First-principles data

crystal, system, functional, remark, result
a free-standing (010) film of 6 cation layers cut from monoclinic (P21/c) Hf0.5Zr0.5O2, "Hf and Zr in alternate planes, with 1 × (3 O replaced by 2 N) on each face per 27 Å² cell", one-shot HSE06 on r2SCAN+rVV10 orbitals and geometries, not checked against measurements; the k-mesh can miss a band edge, ionization energy (IE) on the side with the higher vacuum energy 6.16 eV; electron affinity referenced to the higher of the slab's two vacuum levels 2.59 eV; calculated bandgap (counting any surface states) 3.6 eV
"freestanding (100)-oriented film of rocksalt MgO (Fm-3m, 7 cation layers thick)", "1 Be_Mg in a bare 3×3 cell of 79 Å², dopants in the innermost layers", r2SCAN+rVV10, not checked against measurements; the k-mesh can miss a band edge, ionization energy (IE) on the side with the higher vacuum energy 5.49 eV; IE (lower-E_vac face) 5.16 eV; electron affinity referenced to the higher of the slab's two vacuum levels 1.51 eV; electron affinity relative to the lower of the film's two vacuum levels 1.19 eV; calculated bandgap (counting any surface states) 4.0 eV
"substrate-free Hf0.5Zr0.5O2 film 6 cation layers thick, cut parallel to the (101) plane of the tetragonal P42/nmc crystal", "indexed on a 3.6 × 3.6 × 5.2 Å cell, Hf and Zr in alternate planes, bare, doped with 1 Ce for Hf per 45 Å² cell, dopants in the outermost cation layer", r2SCAN+rVV10, not checked against measurements; the k-mesh can miss a band edge, "vacuum level on the side nearer the dopants minus the valence band edge energy 6.76 eV; VBM depth below the far-side vacuum level 7.15 eV; electron affinity (E_vac − E_C), near-dopant face 4.83 eV; electron affinity E_ea of the film face away from the dopants 5.22 eV; calculated bandgap (counting any surface states) 1.9 eV"
a free-standing (100) film of 8 cation layers cut from polar orthorhombic (Pmn21) HfO2, "indexed on a 3.4 × 5.1 × 3.8 Å cell, with 2 H2O taken up on each face per 39 Å² cell", r2SCAN+rVV10, not checked against measurements; sensitive to the arrangement of H; the k-mesh can miss a band edge, mean ionization potential (IP) of the top and bottom surfaces 7.00 eV; mean electron affinity of the two faces 2.52 eV; calculated bandgap (counting any surface states) 4.5 eV
a free-standing (101) film of 6 cation layers cut from anatase (I41/amd) TiO2, "2×1 cell, bare, doped with 1 Al for Ti and 1 interstitial H per 39 Å² cell, dopants in the outermost cation layer", one-shot HSE06 on r2SCAN+rVV10 orbitals and geometries, not checked against measurements; the k-mesh can miss a band edge, vacuum level on the side nearer the dopants minus the valence band edge energy 7.83 eV; VBM depth below the far-side vacuum level 8.40 eV
unsupported (111) nanosheet comprising 6 cationic layers of orthorhombic Pca21-HfO2, "polar axis along c, 1×2 supercell (90 Å²) with 2 OH⁻ adsorbed on the positive surface and 2 H⁺ on the negative surface, 2 La substituting for Hf and 1 oxygen vacancy, dopants in the outermost cation layer of the negative polar surface", one-shot HSE06 on r2SCAN+rVV10 orbitals and geometries, not checked against measurements; includes a lasting rearrangement of the host; sensitive to the arrangement of H; the k-mesh can miss a band edge, ionization energy (IE) of the surface toward which the polarization points 7.26 eV; E_vac − E_VBM at the negative polar surface 6.29 eV; E_vac − E_CBM at the positive polar face 1.88 eV; electron affinity of the negative polar surface 0.92 eV; calculated bandgap (counting any surface states) 5.4 eV
a free-standing (111) film of 4 cation layers cut from brookite (Pbca) TiO2, "indexed on a 9.2 × 5.4 × 5.1 Å cell, with 4 H2O taken up on each face per 74 Å² cell", one-shot HSE06 on r2SCAN+rVV10 orbitals and geometries, not checked against measurements; sensitive to the arrangement of H; the k-mesh can miss a band edge, mean ionization potential (IP) of the top and bottom surfaces 7.45 eV
freestanding (001)-oriented antipolar Pbca ZrO2 thin film with a thickness of 6 cation layers, "indexed on a 10.1 × 5.3 × 5.1 Å cell, bare, doped with 2 N for O and 1 O vacancy per 53 Å² cell, dopants in the middle layers", r2SCAN+rVV10, not checked against measurements; the doped film is only metastable; the k-mesh can miss a band edge, ionization energy (IE) on the side with the higher vacuum energy 6.59 eV; IE (lower-E_vac face) 5.83 eV; electron affinity referenced to the higher of the slab's two vacuum levels 3.34 eV; electron affinity relative to the lower of the film's two vacuum levels 2.58 eV; calculated bandgap (counting any surface states) 3.2 eV